Computed values

crystal, space group, system, theory, remark, result
SnGe₄Si, Imm2, -, MS2, -, calculated direct band gap 0.308 eV
LiRhF₄, Cmmm, "uniaxially strained by +2.4% along [010], zero transverse strain", hybrid DFT (HSE06), -, "calculated direct band gap 3.974 eV; strain energy per atom 0.589 meV atom⁻¹; uniaxial stress (+ tensile, − compressive) 0.601 GPa"
In₂Ga₂Se₃Te, Cm, "(100) biaxial strain, ε∥ = +2%, ε⊥ = 0", DFT-LDA, doubtful: the gap is so narrow that the bands may be crossed or inverted, calculated direct band gap 0.193 eV
Rb2KAu3Bi2, R-3m, at 2 GPa, hybrid DFT (HSE06), -, calculated direct band gap 1.618 eV